| crystal | space group | method | result |
|---|---|---|---|
| niobium vanadium oxide (NbV2O6) | Amm2 | r2SCAN+U | largest atomic moment 1.41 μB; magnetisation 0.36 T; lead of parallel spins over the best other order 2 meV per magnetic atom |
| MnFe8 intermetallic | I4/mmm | r2SCAN | largest atomic moment 3.56 μB; magnetisation 1.84 T; size of the spin polarisation at Fermi level 54 %; lead of parallel spins over the best other order -14 meV per magnetic atom |
| MgRuO4 | P2/c | r2SCAN | largest atomic moment 0.82 μB; magnetisation 0.00 T; lead of parallel spins over the best other order -55 meV per magnetic atom |
| MnNi7 intermetallic | P4/mmm | r2SCAN | largest atomic moment 3.54 μB; magnetisation 1.15 T; size of the spin polarisation at Fermi level 73 %; lead of parallel spins over the best other order 35 meV per magnetic atom |